DFT results

- As4BeMgSn2 (space group I-4, #82), (100)-oriented surface, 11.6 Å film: HSE06 theoretical direct gap Eg,dir 1.247 eV